We ran HSE06+D3(BJ) on ZrPtS3Te (P3m1) (remark: without LO-TO splitting) and found that its maximum zone-center phonon frequency (no LO-TO splitting) is 344 1/cm.

When HfTe2 (P63mc) (at 4.5 GPa) is calculated with r²SCAN+D3(BJ), the DOS near EF (about ±0.2 eV) is 0.266 states/eV per atom.

When full-Heusler SnRu₂Mn is calculated with OFR2 (remark: not the ground state), the mean atomic volume is 15 Å3/atom.

When Cu₃CsS₂ (P-3m1, trigonal) is calculated with r2SCAN, the mean atomic volume is 27 Å3/atom.

We ran LDA on Hf3BN (R3m) and found that its mean atomic volume is 14 Å3/atom.

We ran LDA on HfLaBa₂O₆ (C2/m, monoclinic) and found that its DOS near EF (about ±0.4 eV) is 0.901 states/eV per atom.

When Ca2TiGeO6 (Fm-3m) is calculated with HSE06 (remark: doubtful: it includes the strain energy of another functional's geometry), the E_form is -2.8 eV/atom.

When HfNi2Si2 (I4/mmm) (at 20 GPa) is calculated with PBEsol, the mean atomic volume is 12 Å3/atom.

We ran PET-OMat-S (machine-learned potential) on Hg₄MgSe₄Te (I-4m2, tetragonal) (+3.6% isotropic strain within the (001) plane) (remark: without LO-TO splitting) and found that its maximum zone-center phonon frequency (no LO-TO splitting) is 250 1/cm.

When AlGa₅As₆ (C222, orthorhombic) is calculated with r2SCAN, the E_form is -0.5 eV/atom.

We ran PET-MAD-S 1.6 (machine-learned potential) on Al₂K₂Se₃S (P1, triclinic) and found that its E_form is -1.4 eV/atom.

When wurtzite Si₀.₅Ge₀.₅ (external pressure of 1.5 GPa) is calculated with LDA, the computed bandgap energy is 0.3 eV. As measured, Si0.5Ge0.5 (alloy, amorphous) has an optical gap of 1.43 eV (film, hydrogenated a-Si,Ge:H, about 50 at.% Ge, magnetron sputtered, Tauc plot).

When Mn₃Be₃Se₄Te₂ (P3m1, trigonal) is calculated with MACE-MPA-0 (machine-learned potential) (remark: not the ground state; without LO-TO splitting), the maximum zone-center phonon frequency (no LO-TO splitting) is 461 1/cm.

We ran PET-OMat-S (machine-learned potential) on Ta₄SiCN₂ (Pmm2, orthorhombic) and found that its B0 is 248 GPa.

When Al₂BeTe₃Se (P1, triclinic) is calculated with PBEsol, the mean atomic volume is 27 Å3/atom.

When AlGa₃La (I4mm, tetragonal) is calculated with HISS, the computed bandgap energy is 0.0 eV.

When AlV₅ (Cmmm, orthorhombic) is calculated with r²SCAN+D3(BJ)-ATM, the E_form is -0.1 eV/atom.

We ran evGW@r²SCAN on HgZnTe2 (P-4m2) and found that its computed min. direct gap is 0.954 eV.

We ran PBEsol on Zn₂BeMgO₄ (I-42m, tetragonal) and found that its minimum optical phonon frequency ω_min at the Γ point (imaginary modes negative) is 163.7 1/cm.

When RuV₂ (P-3m1, trigonal) is calculated with PET-OMat-S (machine-learned potential), the mean atomic volume is 13 Å3/atom.

We ran PBEsol on GaZnMg (P6₃/mmc, hexagonal) and found that its B0 is 59 GPa.

We ran r2SCAN on RhZr₂Y (P4mm, tetragonal) and found that its theoretical density is 6.954 g/cc, its mean nearest-neighbour (NN) spacing is 2.932 angstrom, its a is 3.335 angstrom, its unit-cell edge length c is 8.036 angstrom and its average distance from the Rh site to its 4 nearest neighbors is 2.786 angstrom.

When AlCuNi₂ (P4/mmm, tetragonal) is calculated with EAM (force field) (remark: doubtful: it relaxed to a cell whose proportions differ from the given one's by over 8%; without LO-TO splitting), the maximum zone-center phonon frequency (no LO-TO splitting) is 319 1/cm.

When NbTiGe (P4/nmm, tetragonal) is calculated with SOGGA, the mean atomic volume is 16 Å3/atom.